## EuCo₄P₃ [P4/mmm, No. 123], using the EuCu₄P₃ cell parameters
SevenNet-0 (machine-learned potential) results
bulk modulus K: 30 GPa

## Ba₂BiCl [R3̄m, No. 166]
HSE06 results
bulk modulus K: 20 GPa

## MgPt₂Ni [P4/mmm, No. 123], FM spin arrangement
PBEsol results
bulk modulus K: 183 GPa

## FeCo₂Al₃ [I4/mmm, No. 139], ordered I4/mmm structure with 67% unlike-atom pairs
EAM (force field) results
bulk modulus K: 129 GPa

## Ni₅AuAgIn₅ [Cm, No. 8]
SevenNet-l3i5 (machine-learned potential) results
bulk modulus K: 103 GPa

## SrCd₂As₂ [P3̄m1, No. 164]
LDA results
bulk modulus K: 60 GPa

## WNi4Al3 [I4/mmm]
PBEsol results
bulk modulus K: 188 GPa

## Cu₂MnCl₄ [I4̄, No. 82]
PBEsol results
bulk modulus K: 33 GPa

## Cs2CdClI3 [Immm]
r2SCAN results
bulk modulus K: 15 GPa

## Ca₂PtCuAl₄ [Amm2, No. 38], using the Ba₂PtCuAl₄ cell parameters
PBEsol results
bulk modulus K: 22 GPa

## NbO2 [C2/m]
PBEsol results
bulk modulus K: 178 GPa
experiment: NbO2 (tetragonal, I41/a): bulk modulus = 234.55 GPa (298 K, isothermal, Hill average from single-crystal constants, ultrasonic pulse)

## Nb3TiGe2Sn2 [P3m1]
r2SCAN results
bulk modulus K: 126 GPa

## Au₂Ge [Fm3̄m, No. 225]
PET-OMat-S (machine-learned potential) results
bulk modulus K: 93 GPa

## Ti₄CoNi₃ [P1̄, No. 2], ordered P1̄ structure with 50% unlike-atom pairs
PET-OMat-S (machine-learned potential) results
bulk modulus K: 150 GPa

## ZnRh₇ [Fm3̄m, No. 225]
PBEsol results
bulk modulus K: 270 GPa

## MgCu₅Sn [P4/mmm, No. 123]
rVV10 results
bulk modulus K: 87 GPa

## YCoMn [Pmma, No. 51]
PET-OMat-S (machine-learned potential) results
bulk modulus K: 112 GPa

## Ti₃Pt [Cmcm, No. 63]
HSE06 results
remark: doubtful: it relaxed to a cell whose proportions differ from the given one's by over 8%
bulk modulus K: 148 GPa

## RbPH [P1]
SevenNet-0 (machine-learned potential) results
remark: doubtful: it relaxed to a cell whose proportions differ from the given one's by over 8%
bulk modulus K: 7 GPa

## Cu₂CrGeSe₄ [Pmn2₁, No. 31]
MACE-MPA-0 (machine-learned potential) results
bulk modulus K: 56 GPa

## CeV₂ [P6/mmm, No. 191], using the LuV₂ cell parameters
SevenNet-l3i5 (machine-learned potential) results
bulk modulus K: 52 GPa

## Na₂MnS₂ [Ibam, No. 72]
PBEsol results
remark: not the ground state
bulk modulus K: 33 GPa

## RuCo₄Cu₄ [I4/mmm, No. 139]
SevenNet-l3i5 (machine-learned potential) results
bulk modulus K: 228 GPa

## Li₇Ga [P1̄, No. 2]
PBEsol results
bulk modulus K: 20 GPa

## Sc2MnCdC [P4/mmm]
PBEsol results
remark: not the ground state; doubtful
bulk modulus K: 132 GPa

## CaMg₂Ru [Cmcm, No. 63]
SevenNet-l3i5 (machine-learned potential) results
bulk modulus K: 45 GPa

## Ba3SiO [Pm-3m]
MACE-MPA-0 (machine-learned potential) results
bulk modulus K: 44 GPa

## RaNiCl₆ [R3̄m, No. 166]
PBEsol results
bulk modulus K: 27 GPa

## Ag₁₂Zn₃Sn [P4/mmm, No. 123]
PET-OMAD-S (machine-learned potential) results
bulk modulus K: 105 GPa

## Ti₂WHf₃ [P4/mmm, No. 123]
MACE-MPA-0 (machine-learned potential) results
bulk modulus K: 101 GPa

## Y₂Al₃Si₂ [C2/m, No. 12]
r2SCAN results
bulk modulus K: 91 GPa

## Nb3InN [Cmcm]
PBEsol results
bulk modulus K: 179 GPa